r²SCAN ΔSCF on HSE06 geometries gives an O atom (bonded to 1 Al at 1.84 Å and 2 Hf at 2.08 to 2.12 Å; 2.8 Å from the defect's centre; 1.7 Å into the amorphous HfO2 from the interface) at an O vacancy (charge +1; spin moment 1 μB; 3.1 Å into the amorphous HfO2 from the interface) in a stack of amorphous HfO₂ on an amorphous Al₂O₃ substrate (remark: atoms' shifts narrowly missed their lab check; one small model of the interface; the mean of any spin-split line) an EB − ⟨EB⟩ for O 1s (average taken inside the amorphous HfO₂ without the defect) of 0.74 eV.
HSE06 ΔSCF on r²SCAN geometries gives the (Hᵢ–Cl_O) defect complex in monoclinic zirconium oxide (charge +2, on the O site with 3 Zr at 2.05 to 2.16 Å, atom: O with 1 H at 0.98 Å, 3 Zr at 2.25 to 2.28 Å, 2 O at 2.57 to 2.72 Å and 1 Cl at 2.64 Å, 1.0 Å from the defect) (remark: such values missed their lab check) an O 1s XPS chemical shift vs. the equivalent site in the defect-free crystal of 2.41 eV and an O 1s binding energy minus its site-averaged value in the defect-free lattice of 2.16 eV.